Calculated properties

the reaction HI* → H* + I* on Ru(0001) precovered with 2.9 tmm per nm² (1.02 nm² cell, tmm: trimethylenemethane) was studied in rev-vdW-DF2 (remark: this method missed its lab check on clean surfaces' barriers), where its activation barrier from the adsorbed reactant equals 0.17 eV and its reverse activation barrier from the separately adsorbed products equals 2.40 eV.
the reaction CHCHCHCC* → CHCHCH* + C2* on Al/Cu-terminated η2-CuAl(001) (axes b < c < a) was studied in RPBE//rev-vdW-DF2 (remark: the surface itself rearranges), where its activation barrier from the adsorbed reactant equals 0.97 eV.
Within RPBE//rev-vdW-DF2, C₂H₄* → 2 CH₂* on the Si-terminated HfSi(210) surface (b < c < a) is found to have an activation barrier from the adsorbed reactant of 1.59 eV and an energy of the transition state relative to the gas-phase reactant of 1.32 eV.
the elementary step RhCl(PF₃)* + * → Rh(PF₃)* + Cl* on Rh(100) was studied in rev-vdW-DF2 (remark: this method missed its lab check), where its activation barrier from the adsorbed reactant equals 0.09 eV.